Task: estimate the LDA result for Lu-doped wurtzite GaN with Lu on 16.7% of cation sites ((0001) film, 0% biaxial strain, Ga$_{40}$Lu$_{8}$N$_{48}$ SQS cell, homogeneous polarization switching via the h-BN-like structure) (remark: not checked against measurements).
Answer: ferroelectric switching energy barrier 452.6 meV per formula unit, energy of the polarization-reversed state with respect to the starting state, for a fixed dopant arrangement 1.5 meV per formula unit and c-axis spontaneous polarization, half the polarization change on switching 125.6 μC/cm2

Q: What does LDA give for Mg-doped wurtzite ZnO with Mg on 66.7% of cation sites (stress-free, single Mg$_{32}$Zn$_{16}$O$_{48}$ special quasirandom structure, lowest-barrier path found without constraints for polarization reversal in 48 formula units) (remark: not checked against measurements; the path passes a structure below both polar states; its saddle is one of uniform reversal)?
A: The ferroelectric switching energy barrier is 15.6 meV per formula unit.